We ran DFT (PBEsol) on Pd6AuSb2(010) surface (C2/m) (thickness t = 4.1 Å) and found that its surface energy is 1.28 J/m2.
We ran DFT-LDA on Ba5Zn4Ga(110) surface (P4/mmm) (thickness t = 11.3 Å) (remark: doubtful: it includes the strain energy of another functional's geometry) and found that its surface energy is 0.72 J/m2.
When the (11-20) surface of BaPdO3 (P63mc) (11.3 Å film) is calculated with mBEEF (remark: doubtful: it includes the strain energy of another functional's geometry), the surface energy is 0.66 J/m2.
We ran DFT (PBEsol) on Ca2MgAg3(10-10) surface (P-3m1) (thickness t = 4.3 Å) and found that its surface energy is 0.81 J/m2.
We ran DFT (r2SCAN) on VRh4Pt4(110) surface (I4/mmm) (thickness t = 11.5 Å) and found that its surface energy is 2.10 J/m2.
We ran hybrid DFT (HSE06) on Cd2SeTe(110) surface (I-42d) (thickness t = 6.7 Å) and found that its surface energy is 0.29 J/m2.
We ran HISS on Sn6SSe5(010) surface (C2/m) (thickness t = 12.6 Å) (remark: doubtful: it includes the strain energy of another functional's geometry) and found that its surface energy is 0.04 J/m2.
We ran DFT (r2SCAN) on the (101) surface of AuAg4 (I4/mmm) (8.5 Å film) and found that its surface energy is 1.07 J/m2.